Simulation summary

A Si atom (bonded to 1 H at 1.59 Å and 3 Si at 2.32 to 2.36 Å; bonded to the added H; 6.3 Å into the Si from the interface) at interstitial H (charge +1; 7.3 Å into the Si from the interface) in a stack of Si(001) with an overlayer of SiO2 (model 2) was studied in HSE06 ΔSCF (remark: atoms' shifts narrowly missed their lab check; one small model of the interface; the frozen core made Si's shifts 12% too large in test molecules), where its Si 2p binding energy minus its mean over interior atoms of the silicon without the defect equals 1.14 eV.